{"compound": "low-density amorphous InGaZnO₄ (4.75 g/cm³)", "system": "O atom (bonded to 2 In and 1 Ga; 2.81 Å from the defect) at an O vacancy (charge +2; the missing O was bonded to 1 In and 2 Ga; nearest metals Ga at 1.9 Å, Ga at 2.0 Å, In at 2.4 Å, Ga at 3.3 Å and Ga at 3.5 Å)", "method": "LAK on r²SCAN geometries", "remark": "such values missed their lab check; a learned potential made the glass", "¹⁷O quadrupole coupling constant (C_Q) [MHz]": 4.94}
{"compound": "conversion of H₂O* and O* into 2 OH* on CoSi(100) terminated by both cobalt and silicon", "method": "r²SCAN+rVV10//rev-vdW-DF2", "remark": "the same calculation in rev-vdW-DF2 missed its lab check; the energy of spin polarization is rev-vdW-DF2's; a lower minimum lies just before the saddle; the slab's lower magnetic state isn't used", "transition-state energy relative to the separately adsorbed reactants [eV]": 0.09}
{"compound": "gas-phase reaction [V(NHMe)4]2 → 2 V(NHMe)4", "method": "a collision-limit estimate on PBE0-D3(BJ)", "remark": "not checked against measurements; a ground state's spin is unsure; at the collision or kT/h limit", "upper limit of log10 k∞ (k∞ in s⁻¹) at 200 °C": 13.0}
{"compound": "hexagonal aluminium nitride", "space_group": "P6₃mc", "system": "(101̄0) cleavage, wurtzite structure, cut between atomic planes 1.79 Å apart, with Al and N outermost on both sides", "method": "PBEsol on rescaled r²SCAN geometries", "remark": "not checked against measurements", "relaxed cleavage energy (sum over both faces, 1×1 cell) [J/m^2]": 4.70, "unrelaxed work of separation (both surfaces combined) [J/m^2]": 5.67, "maximum traction under rigid separation (estimated at the r2SCAN peak-traction opening) [GPa]": 42.1}
{"compound": "CCHCHC* → 2 CHC* on Ru(101̄5)", "method": "rev-vdW-DF2", "breaking C–C bond length in the transition state [Å]": 1.94, "ν‡ (magnitude of the imaginary frequency, fixed slab) [cm⁻¹]": 554, "q_Bader(ads) at the TS [e]": -1.29, "zero-point vibrational energy correction to the forward reaction barrier [eV]": -0.10}
{"compound": "Si(100)-(2×1), with one H on each dimer atom", "system": "band of the Si-H stretch of SiH bonded to three Si (2 modes per cell) at the reacting site before the step Si-H* + HfI4 → Si-HfI3* + HI, 1.2 nm² cell", "method": "rev-vdW-DF2", "remark": "not checked against measurements", "out-of-plane IR intensity per cell [km/mol]": 34}
{"compound": "amorphous-phase Ga₂O₃", "system": "O atom (bonded to 3 Ga; 3.16 Å from the defect) at interstitial H (charge -1; as H on metal; nearest metals Ga at 1.5 Å, Ga at 2.7 Å, Ga at 2.9 Å, Ga at 3.1 Å and Ga at 3.4 Å)", "method": "LAK on r²SCAN geometries", "remark": "such values missed their lab check; a learned potential made the glass; usually not the lowest form at this charge", "¹⁷O quadrupole coupling constant (C_Q) [MHz]": 5.86}
{"compound": "V_O + Cl near the interface of a-HfO₂ on a-In₂O₃", "system": "1.0 Å into the amorphous HfO2 from interface 1", "method": "r²SCAN", "remark": "one site in one model; includes a wider rearrangement of the stack; the same calculation in HSE06 missed its lab check", "+3/+1 CTL referenced to the VBM of amorphous In₂O₃ [eV]": 0.10}
{"compound": "amorphous SiO2 with 4.1 OH per nm²", "system": "C atom (in a molecule with no bond to the surface; bonded to H, O and C) of intact adsorbed butanal, coverage 0.69 per nm²", "method": "r²SCAN on r²SCAN+rVV10 geometries", "remark": "one small patch, and a learned potential made the glass; the surface is metastable, as it has a lower form; at best metastable, as a reacted form is lower", "initial-state Bader charge of C (no core hole) [e]": 0.91}
{"compound": "reaction SiOCH3* → CH3O* + Si* on Si-terminated HfSi(210) (axes b < c < a)", "method": "harmonic transition-state theory on optB88-vdW//rev-vdW-DF2", "remark": "the same calculation in rev-vdW-DF2 missed its lab check on barriers", "log10 k_fwd (s⁻¹) at 200 °C": 9.0, "log10 k_fwd (s⁻¹) at 300 °C": 9.8, "log10 k_fwd (s⁻¹) at 400 °C": 10.3, "common logarithm of the rate constant of the back reaction in s⁻¹ per site, at 300 °C and unit coverages": 6.7}
{"compound": "adsorbed H atom on Si-terminated tetragonal MoSi₂(112) in the presence of preadsorbed N (7.3 atoms nm⁻²)", "system": "1.24 nm² cell", "method": "rev-vdW-DF2", "remark": "this method missed its lab check on clean surfaces; the surface itself rearranges; the layer has a lower arrangement that the search missed; may include a further rebuilding of the surface", "formation energy referenced to gas-phase H₂ [eV]": -0.54, "coverage-induced change in adsorption energy from the clean surface (positive if weaker) [eV]": -0.02}
{"compound": "fluorite ceric oxide", "system": "molybdenum atom occupying a cerium lattice site (MoCe), with the pure elements as reservoirs", "method": "r²SCAN with HSE06 band edges", "remark": "not checked against measurements", "defect formation enthalpy with the Fermi energy at midgap [eV]": 4.21, "favoured charge state with the Fermi energy at the middle of the band gap [e]": 2}
{"compound": "dissociative (e,2e) ionization of gas-phase AlH₂(SiH₃) to SiH₃⁺ and neutral AlH₂", "method": "PBE0-D3(BJ)//ωB97X-D3(BJ)", "remark": "not checked against measurements", "thermochemical reaction threshold ΔE(0 K) [eV]": 11.08}
{"compound": "gas-phase reaction Nb(OMe)5 → NbH(OMe)4 + HCHO", "method": "transition-state theory on ωB97M-V//PBE0-D3(BJ)", "remark": "not checked against measurements; the saddle lies below the separated products", "log10 k∞ (s⁻¹) at 200 °C": -8.0, "log10 k∞ (s⁻¹) at 300 °C": -4.2, "log10 k∞ (s⁻¹) at 400 °C": -1.6}
{"compound": "dissociation of Al(CH₃CH(CH₃)O)(C₂H₅)₂* into Al(C₂H₅)₂* and CH₃CH(CH₃)O* on Al-terminated Al₃Ti(110)", "method": "optB88-vdW//rev-vdW-DF2", "remark": "the same calculation in rev-vdW-DF2 missed its lab check; only an estimate, as no saddle converged; a reactant or product has no intact minimum", "saddle-point energy with respect to the gaseous reactant [eV]": -1.37}
{"compound": "a shorted capacitor of tetragonal (P4mm) PbTiO3 (001) between Pt(001) electrodes", "system": "17 cation planes thick, ending in PbO, fcc Pt strained to fit the film, abrupt single-domain model, with Ca in place of all the outermost cations at its top interface, polarized away from the top interface, planes counted from the interface that the polarization points away from", "method": "r²SCAN+rVV10", "remark": "not checked against measurements", "N(EF) in cation plane 7 [per eV per cation]": 1.3e-06, "N(EF) in cation plane 8 [per eV per cation]": 1.5e-06, "N(EF) in cation plane 9 [per eV per cation]": 4.3e-07, "N(EF) in cation plane 10 [per eV per cation]": 1.4e-06, "N(EF) in cation plane 11 [per eV per cation]": 3.8e-06, "N(EF) in cation plane 12 [per eV per cation]": 2.1e-05}